Simulation summary

Q: What does r²SCANh give for In2GeS4 (C2/m)?
A: The theoretical Eg (direct) is 1.82 eV, the crystal density is 4.59 g/cm^3 and the decomposition energy (negative if stable) is 94 meV/atom.